Calculated properties

compound	symmetry	case	method	remark	result
cuprite-type silver(I) oxide	-	-	DFT (r2SCAN)	-	stiffness matrix element C11 84.64 GPa; stiffness matrix element C12 83.21 GPa; stiffness matrix element C44 -0.97 GPa
Au₂InSb	P-6m2, no. 187	-	SevenNet-0 (machine-learned potential)	-	stiffness matrix element C11 65.63 GPa; stiffness matrix element C12 65.04 GPa; stiffness matrix element C13 61.11 GPa; stiffness matrix element C33 90.81 GPa; stiffness matrix element C44 7.01 GPa
Lu₂MgTa	Fm-3m, no. 225	-	DFT (PBEsol)	doubtful: the cell is unstable against strain in DFT	stiffness matrix element C11 43.08 GPa; stiffness matrix element C12 80.86 GPa; stiffness matrix element C44 49.68 GPa
copper(II) stannate	R-3, no. 148	-	MACE-MPA-0 (machine-learned potential)	-	stiffness matrix element C11 216.3 GPa; stiffness matrix element C12 157.2 GPa; stiffness matrix element C13 95.69 GPa; stiffness matrix element C33 184.9 GPa; stiffness matrix element C44 -11.26 GPa
AgCoOS	R3m, no. 160	-	MACE-MPA-0 (machine-learned potential)	-	stiffness matrix element C11 126.7 GPa; stiffness matrix element C12 74.21 GPa; stiffness matrix element C13 74.03 GPa; stiffness matrix element C33 124.6 GPa; stiffness matrix element C44 -47.61 GPa
titania	Fm-3m, no. 225	in the HfO₂ lattice	PET-MAD-S 1.6 (machine-learned potential)	-	stiffness matrix element C11 420.7 GPa; stiffness matrix element C12 -11.53 GPa; stiffness matrix element C44 -2.25 GPa
CdTe	I-4m2	on the lattice of MnTe	DFT-LDA	-	stiffness matrix element C11 117.3 GPa; stiffness matrix element C12 114.0 GPa; stiffness matrix element C13 110.1 GPa; stiffness matrix element C33 97.12 GPa; stiffness matrix element C44 6.86 GPa
TiCoAl2	Fm-3m	-	EAM (force field)	doubtful: the cell is unstable against strain in DFT	stiffness matrix element C11 37.76 GPa; stiffness matrix element C12 91.35 GPa; stiffness matrix element C44 34.96 GPa